Simulation summary

BaSnS3 (C2/c, #15) by r²SCAN+rVV10 (remark: elastically unstable) => single-crystal elastic constant C11 62.8 GPa, single-crystal elastic constant C12 30.0 GPa, single-crystal elastic constant C13 22.3 GPa, single-crystal elastic constant C22 77.0 GPa, single-crystal elastic constant C23 21.8 GPa, single-crystal elastic constant C33 114 GPa